DFT results

* 5-layer stack of WSe2 in AbA BcB CaC AcA BaB stacking, sites lettered from the bottom, anions in capitals: HSE06-D3(BJ) on r2SCAN+rVV10 geometries (remark: not checked against measurements) electrostatic potential difference (vacuum above minus vacuum below) -46.1 mV, out-of-plane polarization P_2D (positive upward) -0.408 pC/m
* a parallel bilayer of BN in Ab Bc stacking, at +2% biaxial strain, sites lettered from the bottom, anions in capitals: HSE06-D3(BJ) on r2SCAN+rVV10 geometries (remark: not checked against measurements) electrostatic potential difference (vacuum above minus vacuum below) 121.0 mV